formula & system & theory & remark & stable charge state at the VBM of Si$_{0.75}$Ge$_{0.25}$ [e] & stable charge q at the Si$_{0.75}$Ge$_{0.25}$ conduction-band edge Fermi level position [e] \\
\hline
Ni on Si's site near the interface of pseudomorphic Si0.75Ge0.25 on Si(001) & 1.9 Å into the Si from interface 1, at a site bonded to 4 Si & DFT-HSE06 & one site in one model; shallow levels aren't counted & 0.00 & -2 \\
O vacancy with added H near the interface of SiO$_2$ on Si$_{0.75}$Ge$_{0.25}$(001) strained to Si & d$_{int}$ = 1.8 Å (in a-SiO$_2$, from interface #1) & DFT-HSE06 & one site in one model; shallow levels aren't counted; its depth differs with its charge & 1 & -1 \\